Simulation summary

- Mo3Pt2NiSi3 (P3m1): LAK computed band gap 0.00 eV
- Cd2Ga2Sn3 (P1): r²SCAN density 7.057 g/cm³, mean distance to the nearest neighbour 2.896 Å
- InZrN2 (Fd-3m): MS-B86bl density of states within about 0.4 eV of the Fermi level 0.362 states/eV per atom
- NbCo4Pt (F-43m), +1.5% biaxial strain in the (001) plane: GAM net magnetic moment 1.07 μB per atom